Computed values

With DD-PBE0 on HSE06 geometries, we obtain for Si on Hf's site next to interstitial H in HfO2 in Pca21 (charge 0, spin 1/2, about C1 symmetry) (remark: this charge is never the stable one; the electron may be partly the host's own) a total spin population on the H atoms of 0.22 electrons, a total spin population on the Hf atoms of 0.03 electrons, a total spin population on the O atoms of 0.36 electrons and a total spin population on the Si atoms of 0.39 electrons.